First-principles data

- reaction WO2Cl2(g) + H2O(g) → W(s) + 3/2 O2(g) + 2 HCl(g): RPBE//rev-vdW-DF2 (remark: this method missed its lab check, putting depositions too far uphill) electronic contribution to the reaction energy 8.07 eV, free energy of reaction, ΔG_r, at 200 °C and a partial pressure of 1 bar for each gas 6.99 eV, free energy of reaction, ΔG_r, at 300 °C and a partial pressure of 1 bar for each gas 6.80 eV, free energy of reaction, ΔG_r, at 400 °C and a partial pressure of 1 bar for each gas 6.61 eV
- reaction Ru(dmbd)(CO)3(g) + AlH(CH3)2(g) → RuAl(s) + 25/14 CHCCCH(g) + 3 CO(g) + 5 H2(g) + 6/7 CH4(g), dmbd: 2,3-dimethylbutadiene: RPBE//rev-vdW-DF2 (remark: this method missed its lab check, putting depositions too far uphill) electronic contribution to the reaction energy 8.97 eV, free energy of reaction, ΔG_r, at 200 °C and a partial pressure of 1 bar for each gas 2.35 eV, free energy of reaction, ΔG_r, at 300 °C and a partial pressure of 1 bar for each gas 1.21 eV, free energy of reaction, ΔG_r, at 400 °C and a partial pressure of 1 bar for each gas 0.07 eV
- the reaction Co(iPr-amd)2(g) + 3 SiH2I2(g) → CoSi2(s) + 2 HiPr-amd(g) + SiI2(g) + 4 HI(g), HiPr-amd: N,N'-diisopropylacetamidine, iPr-amd: N,N'-diisopropylacetamidinate: optB88-vdW//rev-vdW-DF2 (remark: this method missed its lab check, putting depositions too far uphill) electronic contribution to the reaction energy 0.88 eV, free energy of reaction, ΔG_r, at 200 °C and a partial pressure of 1 bar for each gas -1.19 eV, free energy of reaction, ΔG_r, at 300 °C and a partial pressure of 1 bar for each gas -1.61 eV, free energy of reaction, ΔG_r, at 400 °C and a partial pressure of 1 bar for each gas -2.03 eV
- reaction Mo((CH3)3CN)2(N(CH3)2)2(g) + CH3CH(CH3)OH(g) → Mo(s) + 2 CH3C(CH3)NH(g) + CH3C(CH3)O(g) + 2 CH3NCH2(g) + 2 CH4(g): RPBE//rev-vdW-DF2 (remark: this method missed its lab check, putting depositions too far uphill) electronic contribution to the reaction energy 1.20 eV, free energy of reaction, ΔG_r, at 200 °C and a partial pressure of 1 bar for each gas -3.09 eV, free energy of reaction, ΔG_r, at 300 °C and a partial pressure of 1 bar for each gas -3.89 eV, free energy of reaction, ΔG_r, at 400 °C and a partial pressure of 1 bar for each gas -4.68 eV